LAK on r²SCAN geometries predicts that a Zn atom (bonded to 4 O; 3.55 Å from the defect) at an O vacancy with one H 2.5 Å away (charge -1; as H on metal; the missing O was bonded to 2 Ga and 2 Zn; the metals nearest to the vacant site are Zn at 1.6 Å, Ga at 2.1 Å, Ga at 2.2 Å, Zn at 2.4 Å and Ga at 3.6 Å) in amorphous Ga-Zn oxide (Ga:Zn = 2:1) (remark: such values missed their lab check; a learned potential made the glass; metals trap two of the electrons) has a ⁶⁷Zn NMR quadrupolar coupling parameter C_Q of 28.4 MHz.
hybrid DFT (HSE06) predicts that Ti_Ga-H complex near the a-HfO$_2$/a-InGaZnO$_4$ interface (2.9 Å into the amorphous InGaZnO4 from interface 1) (remark: one site in one model; not checked against measurements) has a reaction energy of passivation with H$_2$ as the atomic reservoir, E$_F$ at midgap of amorphous InGaZnO$_4$ (negative if exothermic) of -1.63 eV.
LAK on r²SCAN geometries predicts that a Ga atom (bonded to 5 O at 1.88 to 2.04 Å) in amorphous Ga-Zn oxide (Ga:Zn = 5:1) (defect-free, quenched sample 7) (remark: such values missed their lab check; a learned potential made the glass; the sign means little, as η is near 1) has a gallium-71 quadrupolar coupling C_Q of 29.1 MHz.
harmonic transition-state theory on r²SCAN+rVV10//rev-vdW-DF2 gives the TiSi₂(131) surface step SiFI₃(ad) → SiI₃(ad) + F(ad) (Strukturbericht C54, Si/Ti-terminated, cell edges a < b < c) (remark: the same calculation in rev-vdW-DF2 missed its lab check on barriers; the path may rise further; it probably has a faster way to split; only an estimate, as no saddle converged) a log10 k$_b$ (s⁻¹ per site, unit coverages) at 300 °C of -3.2 and a log10 of the reactive sticking probability at 300 °C of 0.0.
ωB97M-V//ωB97X-D3(BJ) predicts that gas-phase ligand exchange between HfI$_4$ and GeH$_4$ to form HfHI$_3$ and GeH$_3$I (remark: not checked against measurements) has an enthalpy of the singlet transition state relative to the separated reactants at 298 K of 122.2 kJ/mol.
DD-PBE0 on HSE06 geometries gives substitutional F on the O site neighboring substitutional F on the O site in θ-Al$_2$O$_3$ (charge +1, spin 1/2, on the O site with 3 Al at a mean 1.83 Å and the O site with 3 Al at a mean 1.79 Å, about C1 symmetry, nucleus: Al with 2 O at 1.76 to 1.77 Å and 2 F at 1.85 to 1.90 Å, with the most spin) (remark: this charge is never the stable one; the isotropic part lacks core polarization) a ²⁷Al Fermi contact coupling A$_{iso}$ of 764 MHz and an axial part b of the aluminum-27 hyperfine interaction (A∥ = A$_{iso}$ + 2b) of 30.7 MHz.
RPBE gives Ni_Al at the Σ3 (112)[1$\bar{1}$0] STGB in CsCl-type RhAl (one solute atom per 0.87 nm²) (remark: not checked against measurements) a Rice-Wang change in cleavage work per impurity atom (negative when embrittling), impurity at its minimum-energy site on either cleaved surface of 0.69 eV.
DFT (r2SCAN) gives a Zn atom (bonded to 4 O; 3.26 Å from the defect) at interstitial H (charge -1; as H on metal; nearest metals Zn at 1.7 Å, Ga at 1.9 Å, Zn at 2.1 Å, Ga at 2.4 Å and Zn at 2.9 Å) in amorphous 1:3:6 indium-gallium-zinc oxide (remark: such values missed their lab check; a learned potential made the glass; usually not the lowest form at this charge; the sign means little, as η is near 1) a ⁶⁷Zn NMR quadrupolar coupling parameter C_Q of 7.2 MHz and an EFG asymmetry parameter η of 0.91.
DD-r²SCAN predicts that substitutional Mg on the Ga site neighboring substitutional Be on the Ga site in GaN (net spin 0 μB at charge 0 and 1 μB at charge -1) (remark: one charge is never the lowest (negative U); the spin is unsure) has a (0/-) acceptor level above the valence band of 0.29 eV and a (0/-) acceptor level below the conduction band of 3.40 eV.
r²SCAN+rVV10 gives a single tantalum adatom at the B-type step edge, with its triangular microfacet, on palladium (111) (remark: this method missed its lab check on metal adatoms; the adatom is metastable, as it's lower once it enters or rearranges the surface; the slab's magnetism may be an artefact) an adatom adsorption energy at the lower step edge, referenced to the isolated atom (negative if bound) of -8.939 eV.
rev-vdW-DF2 gives an ordered monolayer of the alkyne C8H6 (R-C≡CH → RCC* + ½ H2, R = phenyl) on bare Cu(100) surface (4.51 molecules per nm², 2 per cell) an average number of bonds formed with the substrate of 5.5 per molecule and a mean bond length between adsorbate C and surface Cu of 2.11 Å.
r²SCAN+rVV10 predicts that the reaction Al-O + HF → Al-F + H-O of one molecule with one Al-O bond in a-MgAl$_2$O$_4$ (at one 1.77 Å bond picked as typical, with the attacked Al bonded to 4 O, and the leaving O to 1 Al and 3 Mg at angles of 104°, 115° and 128° to the bond, before the molecule comes) (remark: a learned potential made the glass) has a net Bader charge of the aluminum atom under attack of 2.47 e and a net Bader charge on the departing O of -1.65 e.